Calculated properties

According to PBEsol, RhIn6 (P4/mmm) has a DOS near EF (about ±0.2 eV) of 0.471 states/eV per atom, a shear modulus (VRH average) of 5.27 GPa, a Young's modulus (Voigt–Reuss–Hill average) of 15.37 GPa, a single-crystal elastic constant C11 of 78.80 GPa, a single-crystal elastic constant C12 of 53.15 GPa and a single-crystal elastic constant C13 of 55.71 GPa.

According to LDA, ScHf₂Pt₃ (P4/mmm, #123) has a DOS near EF (about ±0.2 eV) of 0.812 states/eV per atom.